Within PBE, tetragonal barium copper tungsten oxide (Ba<sub>2</sub>CuWO<sub>6</sub>) [I4/m, tetragonal] (remark: doubtful: the run may have ended in a false, metastable or unconverged electronic or spin state) is found to have a mean density of states in a window of roughly ±0.2 eV centred on E<sub>F</sub> of 0.257 states/eV per atom and a maximum spin magnetic moment on a single atom of 0.000 μ_B.
rhombohedral aluminum hydride [R-3c, rhombohedral] (-2.4% biaxial strain in the (0001) plane) was studied in LDA, where its lowest zone-center optical phonon frequency (negative if imaginary) equals 269.1 cm^-1.
orthorhombic cesium copper chloride (CsCu<sub>2</sub>Cl<sub>3</sub>) [Cmcm, orthorhombic] (+1.6% biaxial strain in the (001) plane) was studied in r2SCAN, where its E<sub>strained</sub> − E<sub>unstrained</sub> equals 0.494 meV per atom and its average in-plane normal stress (+ tensile, − compressive) equals 0.254 GPa.
orthorhombic Pb<sub>4</sub>S<sub>2</sub>SeTe [Cmmm, orthorhombic] (-1% uniaxial strain along [010]) was studied in PBEsol, where its maximum distance from Se to its first-shell neighbors equals 2.987 Å and its mean lateral strain ε<sub>lat</sub> equals 0.067 %.
tetragonal barium calcium titanium oxide (BaCaTi<sub>2</sub>O<sub>6</sub>) [P4/mmm, tetragonal] (+1% uniaxial strain along [001]) was studied in PBEsol, where its V/N equals 12.0 Å^3/atom.
Within PBE+U, monoclinic lithium manganese vanadium oxide (Li<sub>2</sub>MnV<sub>3</sub>O<sub>10</sub>) [Pm, monoclinic] is found to have a unit-cell edge length a of 4.808 Å, a cell length b of 3.593 Å, a unit cell dimension c of 11.62 Å and a lattice parameter β (conventional cell) of 91.00 degrees.
Within r2SCAN, a nanosheet of Hf<sub>2</sub>Ti<sub>2</sub>S<sub>4</sub>TeSe<sub>3</sub> (-0.75% uniaxial strain along a shortest lattice vector) (remark: doubtful) is found to have an IP of 5.59 eV.
hexagonal Cu<sub>2</sub>OSe [P-6m2, hexagonal] (at 6 GPa) was studied in PBE, where its V/N equals 15.1 Å^3/atom.
TaAl5 [R-3c] (+2.25% uniaxial strain along [0001]) was studied in PBEsol (remark: doubtful), where its E<sub>strained</sub> − E<sub>unstrained</sub> equals 5.955 meV per atom.
orthorhombic Sb<sub>3</sub>InO<sub>4</sub>Se<sub>2</sub> [Amm2, orthorhombic] (at 16 GPa) was studied in PBEsol, where its calculated VBM–CBM gap equals 0.00 eV.
alpha-molybdenum disilicide [I4/mmm, tetragonal] (at 3 GPa) was studied in PET-OMAD-S (machine-learned potential), where its lowest zone-center optical phonon frequency (negative if imaginary) equals 282.5 cm^-1.
Within MACE-MPA-0 (machine-learned potential), trigonal Ga<sub>2</sub>AlPAs<sub>2</sub> [P3m1, trigonal] (+1.2% uniaxial strain along [0001]) is found to have a V/N of 22.7 Å^3/atom.
Within MACE-MPA-0+D3(BJ) (machine-learned potential), BaAl2HfO6 [P4/mmm] is found to have an elastic stiffness constant C<sub>44</sub> of 99.31 GPa, a Voigt-Reuss-Hill Poisson ratio ν<sub>VRH</sub> of 0.280, a longitudinal wave velocity of the polycrystalline aggregate of 6.570 km s⁻¹, a speed of sound (shear waves, polycrystal) of 3.629 km s⁻¹ and a θ<sub>D</sub> from the mean sound velocity of 547.7 K.
Ni3Cu3Al2 [P-4m2] (-0.5% biaxial strain in the (110) plane) was studied in PBE, where its mean density of states in a window of roughly ±0.2 eV centred on E<sub>F</sub> equals 0.332 states/eV per atom.
rhombohedral lithium silver tantalum oxide (LiAgTa<sub>2</sub>O<sub>6</sub>) [R3, rhombohedral] (-1% biaxial strain in the (0001) plane) was studied in PBE (remark: doubtful), where its hole eff. mass (directional harmonic avg.) equals 1.778 m_e.
Within PBE, NaTaO3 [Amm2] (remark: without LO-TO splitting) is found to have a top zone-centre optical mode of 580 cm^-1.